{"compound": "CaRhGe3", "space_group": "Cmmm", "method": "r2SCAN", "mean Bader charge (Ca) [e]": 1.42, "mean Bader charge (Rh) [e]": -0.94, "mean Bader charge (Ge) [e]": -0.16}